DFT results

Mg2HgZnS4 (R3m) by r2SCAN → volume 22.6 Å³/atom
sodium calcium hafnium telluride (Na₂CaHfTe₄) (#10), +1% biaxial strain in the (010) plane by PBEsol → volume 30.1 Å³/atom